Simulation summary

According to r2SCAN, cubic MgLi₂ (Fd3̄m, No. 227) (under biaxial strain of +1% in the (001) plane) has a density of states within about 0.2 eV of the Fermi level of 0.476 states/eV per atom, an energy relative to the unstrained cell of 0.505 meV/atom and a mean in-plane stress, positive in tension of 0.402 GPa.